First-principles data

* Ir cluster with 6 atoms on Rh(111), minimum-energy configuration found, non-reacted with the surface: r2SCAN+rVV10 (remark: this method missed its lab check; a larger cell may hold a lower, longer shape; the program warned about an electronic state; the slab's magnetism may be an artefact) binding energy per atom against isolated adatoms (positive if bound) 1.21 eV, energy to detach one atom as an isolated adatom 1.97 eV, energy per atom relative to the bulk metal 1.21 eV, binding energy per atom against free atoms (positive if bound) 6.36 eV, energy to split into adsorbed clusters of 4 and 2 atoms 2.66 eV, energy to split into adsorbed clusters of 3 and 3 atoms 2.83 eV
* the reaction cyclo[CCCH(O)CHCHCH]* → CHCHCHCCCHO* on Mo(110): RPBE//rev-vdW-DF2 activation barrier from the adsorbed reactant 0.93 eV